Calculated properties

Within r2SCAN+D3(BJ), Co at the Cu position (Co_Cu) in CuC2N3 (Cmcm) (1 out of 8) is found to have a unit-cell edge length a of 3.394 Å, a unit cell dimension b of 5.783 Å, a unit cell dimension c of 15.49 Å, a mean dopant–neighbour distance over the 2 closest atoms of 1.843 Å and a change in cell volume per atom of -1.339 %.